r2SCAN predicts that ThPu2N4 (space group #63) has a number of 6d electrons per thorium atom in filled states of 1.6, a DOS-weighted average of E − EF over occupied Th 6d states of -3.23 eV, a number of 5f electrons per thorium atom in filled states of 0.6, a DOS-weighted average of E − EF over occupied Th 5f states of -2.43 eV, a number of 6d electrons per plutonium atom in filled states of 1.6 and a DOS-weighted average of E − EF over occupied Pu 6d states of -3.27 eV. r2SCAN predicts that MoBe12 (space group #139) has a bulk modulus K of 144 GPa.